According to r2SCAN+D3(BJ), Sn$_4$S$_4$SeTe$_3$ (P3m1, no. 156) ((0001) in-plane biaxial strain of -1%) has a volume of 27 Å³ per atom.